{"formula": "Hg10GeTcSe4S8", "sg": "P1", "case": "(111) surface plane", "xc": "r2SCAN+rVV10", "surface energy [J/m2]": 0.30}
{"formula": "Sm3Si6N11", "sg": "P4bm", "xc": "r²SCAN", "volume [Å³/atom]": 12.2}
{"formula": "VWNi2B2", "sg": "Pmn21", "xc": "r²SCAN", "volume [Å³/atom]": 9.8}
{"formula": "NiSc2Sb2", "sg": "P-4m2", "xc": "r²SCAN", "volume [Å³/atom]": 21.7}
{"formula": "NaSc3Ga4Hf2N10", "sg": "R3m", "case": "interstitial H", "xc": "r²SCAN", "binding energy of one added H atom [eV]": 1.04, "volume that one added H atom takes up [Å³]": -0.6, "change of the cell's net moment with one H atom added [μB]": 0.00}
{"formula": "La4Na4Cs8H8OF14", "sg": "Pmm2", "case": "(011) surface plane", "xc": "r²SCAN", "surface energy [J/m2]": 0.27}
{"formula": "Ca3Ba2Si2N6", "sg": "P-1", "xc": "r²SCAN", "electronic permittivity by r2SCAN": 5.12}
{"formula": "Ta2MgO4", "sg": "Pnnm", "xc": "r²SCAN", "calculated least direct gap [eV]": 1.98}
{"formula": "WCu4O5", "sg": "I-4", "xc": "r2SCAN+U+rVV10", "volume [Å³/atom]": 13.4}
{"formula": "CrRhO3", "sg": "R3c", "xc": "HSE06", "calculated least direct gap [eV]": 3.24, "density [g/cm³]": 6.72, "energy above competing phases [meV/atom]": -7}
{"formula": "AlIr2Ti3B4", "sg": "P63/mmc", "xc": "r²SCAN", "volume [Å³/atom]": 11.1}
{"formula": "CuAu-ordered copper aluminum diselenide", "xc": "r2SCAN+rVV10", "formation energy [eV/atom]": -0.72}
{"formula": "Zn5MgO6", "sg": "C2", "xc": "HSE06", "volume [Å³/atom]": 11.9}
{"formula": "Hf2ZrNbWC5", "sg": "P63mc", "case": "dilute Cu solute", "xc": "r²SCAN", "heat of solution of Cu [eV]": 2.87, "heat of solution of Cu at saturation [eV]": 2.87}
{"formula": "Au2Y3TbAs4", "sg": "P63/mmc", "case": "V(Tb)[0] center, Tb-rich chemical potentials", "xc": "r²SCAN", "formation energy [eV]": 5.35}
{"formula": "VPaSiO7", "sg": "P213", "xc": "r²SCAN", "formation energy [eV/atom]": -3.11}